Calculated properties

MS-PBEl run on Ba1 Hf1 Se3 (I4/mcm) finished: hole mass (harmonic mean over directions) = 0.284 m_e
vdW-DF3-opt1 run on Ba2 Hg1 Mo1 O6 (Fm3̄m) (remark: doubtful) finished: hole mass (harmonic mean over directions) = 0.560 m_e
DFT (r2SCAN) run on Au1 In1 Mg2 S4 (I4̄2m), +1% isotropic strain within the (001) plane finished: hole mass (harmonic mean over directions) = 0.574 m_e, energy relative to the unstrained cell = 0.736 meV/atom, mean in-plane stress, positive in tension = 0.524 GPa
DFT-PBEsol run on Al1 Cu2 Sc1 Se4 (Aem2) (remark: doubtful: the gap is so narrow that the bands may be inverted) finished: hole mass (harmonic mean over directions) = 0.667 m_e
r2SCAN+D3(BJ) run on C₁₀H₃Br₂Cl₂IN₂ (P1) (remark: doubtful) finished: hole mass (harmonic mean over directions) = 8.810 m_e
DFT (r2SCAN) run on Bi1 Nb1 O4 (Cmc2₁), +0.75% isotropic strain within the (001) plane finished: hole mass (harmonic mean over directions) = 1.430 m_e, energy relative to the unstrained cell = 1.035 meV/atom, mean in-plane stress, positive in tension = 1.876 GPa
DFT (r2SCAN) run on Cd1 Ge1 In2 P4 (I4̄2m) finished: hole mass (harmonic mean over directions) = 0.201 m_e
DFT (r2SCAN) run on ordered Mg₀.₂₅Cd₀.₂₅Zn₀.₅O (R3m), +2% isotropic strain within the (112̄0) plane finished: hole mass (harmonic mean over directions) = 0.719 m_e, energy relative to the unstrained cell = 6.672 meV/atom, mean in-plane stress, positive in tension = 4.289 GPa
optPBE-vdW run on Lu1 O4 Ta1 (Cmc2₁) finished: hole mass (harmonic mean over directions) = 1.883 m_e
MVS run on Mn2 Se4 Sn1 (I4̄2m) (remark: doubtful) finished: hole mass (harmonic mean over directions) = 2.243 m_e
r2SCAN+D4 run on Cd1 Li4 N2 (C2/m), -2.4% isotropic strain within the (0001) plane finished: hole mass (harmonic mean over directions) = 1.200 m_e, median energy of the optical transitions = 3.868 eV, energy relative to the unstrained cell = 6.230 meV/atom, mean in-plane stress, positive in tension = -3.973 GPa
r2SCAN+D3(BJ) run on COTe (R3m), -1% uniaxial strain along [11-20] (remark: doubtful) finished: hole mass (harmonic mean over directions) = 1.489 m_e